Computed values

In₃Lu (Pm3̄m, No. 221), under biaxial strain of -2.4% in the (001) plane / GGA-PBEsol / density of states N(E) averaged over approximately E_F ± 0.2 eV: 0.424 states/eV per atom / ΔE vs. the undeformed cell: 11.06 meV atom⁻¹ / mean in-plane normal stress in the tension-positive convention: -3.224 GPa
Sn₅Ge₄Si (R3m, No. 160) / GFN1-xTB (tight binding) / G_H: 18.58 GPa / Young's modulus E in the Hill approximation: 50.60 GPa / second-order elastic constant C11: 85.80 GPa / second-order elastic constant C12: 48.12 GPa / second-order elastic constant C13: 46.41 GPa / second-order elastic constant C33: 96.43 GPa
AlCl3 (C2/m) / HSE06@PBE / calculated lowest direct band-gap energy E_dir: 6.682 eV
Cu4SiCS6 (C2) / GGA-PBE / enthalpy of formation: -0.14 eV/atom